Simulation summary

| formula | system | theory | remark | vibrational frequency of H in the fixed host (lower of two modes across the path) [cm⁻¹] | vibrational frequency of H in the fixed host (higher of two modes across the path) [cm⁻¹] |
|---|---|---|---|---|---|
| TS for inward diffusion of H at Ru(0001) | 10.5 H/nm² (6/cell), weakest-bound adatom, surface ↔ subsurface (≤ 2.15 Å deep), most stable site of each, rest on the surface | rev-vdW-DF2 | rough, as the saddle is mainly a motion of other atoms; the saddle leads to a state with another adatom moved | 1047 | 1103 |
| the transition state for diffusion of H into the Rh(111) surface | 1.8 H atoms/nm², between its most stable site up to 2.15 Å deep and that 2.15 to 4.3 Å deep | rev-vdW-DF2 | - | 1641 | 1643 |